DFT (r2SCAN) gives tetragonal Mg$_2$CuGa$_4$ (space group P4/mmm) a ratio of the second-greatest to the greatest of the three principal plasma energies of 1, a share of sunlight that a flat surface absorbs of 19 %, a transmittance of daylight through a film 10 nm thick of 18 %, a plasmonic quality −ε1/ε2 at 300 nm of 1.45, a reflectance at 300 nm of 70 % and a contrast of the reflectance between polarisations at 300 nm of 9 points.
r2SCAN+rVV10 predicts that orthorhombic K$_6$MgAu$_8$ (space group Immm) has a ratio of the second-greatest to the greatest of the three principal plasma energies of 0.89, a share of sunlight that a flat surface absorbs of 48 %, a transmittance of daylight through a film 10 nm thick of 46 %, a plasmonic quality −ε1/ε2 at 633 nm of 0.39, a reflectance at 633 nm of 40 % and a contrast of the reflectance between polarisations at 633 nm of 57 points.